rev-vdW-DF2 predicts that monoclinic ordered BiSe$_{1.75}$S$_{0.25}$ in Cm (uniaxial strain ε = -0.8% along [010]) has an electron effective mass m* of 0.22 m0.